According to r2SCAN+rVV10, Cs<sub>2</sub>Ba<sub>3</sub>Au<sub>18</sub> (R-3m, no. 166) has an E<sub>f</sub> of -0.4 eV/atom.

At the r2SCAN level, an interstitial C atom (C<sub>i</sub>) in ordered Hf<sub>0.2</sub>Ti<sub>0.8</sub>Ni<sub>3</sub> (P6<sub>3</sub>/mmc, no. 194) shows an interstitial carbon binding energy of -1.49 eV, a ΔV on adding one C atom of 9.0 Å3 and a change in the cell's net magnetic moment due to a single carbon interstitial of 0.00 μ_B.

According to HSE06, Sr<sub>2</sub>ZnGe<sub>2</sub>OSe<sub>6</sub> (P-42<sub>1</sub>m, no. 113) has a theoretical minimum direct band gap of 2.56 eV.

At the r2SCAN level, the (001) surface plane of TiB<sub>4</sub>O<sub>2</sub>N<sub>4</sub> (P-1, no. 2) shows a valence band maximum below the vacuum level of 6.1 eV.

According to r2SCAN, the (001) surface plane of CaO (calcia) (Cmcm, no. 63) has a γ<sub>surf</sub> of 0.8 J m⁻². In the lab, CaO (Fm-3m) shows a mean surface energy of 1.31 J/m² (296 K, total surface energy, heat of solution).

According to DD-RSH-CAM with spin-orbit coupling, CdGa<sub>2</sub>GeN<sub>4</sub> (I-42m, no. 121) has a theoretical DD-RSH-CAM minimum direct gap minus fundamental gap of 0.00 eV.

At the HSE06 level, ordered NaMo<sub>3</sub>Se<sub>1.5</sub>S<sub>1.5</sub> (P31m, no. 157) shows a theoretical E<sub>g</sub> of 0.0 eV.

At the PBEsol ΔSCF level, Gd<sub>3</sub>O(CO<sub>3</sub>)<sub>3</sub>(OH) (C2, no. 5) (site: Gd6) shows a Stokes shift of the Ce³⁺ emission of 0.84 eV.

According to PBEsol, Ca<sub>2</sub>ZnGeO<sub>5</sub> (Pnma, no. 62) has a B<sub>0</sub> of 93 GPa.

According to r2SCAN, Cu<sub>3</sub>Nb<sub>4</sub>O<sub>14</sub> (P2<sub>1</sub>/c, no. 14) has a volume per atom of 11 A^3/atom.

According to r2SCAN+rVV10, AlZr<sub>3</sub>Si<sub>2</sub>Te<sub>3</sub> (Pmmn, no. 59) has a volume per atom of 21 A^3/atom.

At the HSE06 level, Ga2SbSe2 (R-3m) shows a theoretical E<sub>g</sub> of 0.3 eV.

According to r2SCAN, against HSE06's band edges, an interstitial H atom (H<sub>i</sub>) in monoclinic barium bismuth oxide (C2/m, no. 12) has a defect formation energy of interstitial hydrogen in the +1 charge state for E<sub>F</sub> at the top of the valence band of -0.14 eV.

According to r2SCAN, Ga<sub>2</sub>Ti<sub>43</sub>O<sub>22</sub> (P3m1, no. 156) has an E<sub>f</sub> of -1.9 eV/atom.

According to r2SCAN+rVV10, the (0001) surface plane of InAlS<sub>3</sub> (P31c, no. 159) (remark: may be polar) has a γ<sub>surf</sub> of 0.2 J m⁻².

According to r2SCAN+rVV10, ordered K<sub>0.5</sub>Na<sub>0.5</sub>BiTiO<sub>4</sub> (P2<sub>1</sub>, no. 4) has a ρ<sub>calc</sub> of 6.07 g/cm3, an energy relative to competing phases of 26 meV atom⁻¹ and a cohesive energy of the solid of 5.20 eV/atom.

According to optB86b-vdW, Hf<sub>3</sub>Bi<sub>2</sub> (I4/mmm, no. 139) has a volume per atom of 24 A^3/atom.

According to HSE06, SrPtO3 (Pnma) has a theoretical minimum direct band gap of 3.74 eV.

According to spin-polarised G0W0 from r2SCAN, Ni2GeO4 (Fd-3m) (start: r²SCAN) has a G0W0 quasiparticle energy of the lowest unoccupied d level measured from E<sub>C</sub> (r2SCAN start) of 0.87 eV.

At the r2SCAN level, RhPtGe<sub>4</sub> (P4/mmm, no. 123) shows a net magnetic moment μ of 0.0 μB per atom.

According to r2SCANh, Zn<sub>15</sub>Sn<sub>16</sub>GeAs<sub>8</sub>P<sub>24</sub> (P1, no. 1) has a volume per atom of 23 A^3/atom.

According to r2SCAN, La<sub>5</sub>Si<sub>3</sub> (I4/mcm, no. 140) has a ρ<sub>calc</sub> of 5.73 g/cm3 and a cohesive energy of the solid of 4.88 eV/atom. When La5Si3 (I4/mcm) is measured, the density is 5.828 g/cm³ (X-ray).

At the r2SCAN+rVV10 level, Ca<sub>3</sub>EuSe<sub>2</sub>S<sub>2</sub> (I4/mmm, no. 139) (face: (0 0 1)) shows a weighted surface energy of the Wulff shape of 0.59 J m⁻², an ECS flatness of 1.01, an equilibrium crystal shape (ECS) elongation of 1, a particle sphericity from the Wulff construction of 0.81, a formation energy E<sub>f</sub> of 5 nm NPs of -2.250 eV/atom and an area fraction of {001} facets in the Wulff shape of 34 %.

According to r2SCAN+rVV10, ZnBeSi<sub>2</sub>N<sub>4</sub> (Pc, no. 7) has a net magnetic moment μ of 0.0 μB per atom.